Computed values

scheelite SrWO4 (I41/a)
functional: r2SCAN+rVV10
V/N: 14 Å³ per atom

ordered Cd0.2Zn0.8Te (I-4)
functional: DFT (r2SCAN)
V/N: 30 Å³ per atom